[r2SCAN+U] (01-12)-oriented ZnWF6 surface (No. 148), top layer a half layer of F, then 2 F and ZnW: local moment on the tungsten atoms nearest the surface = 0.85 μ_B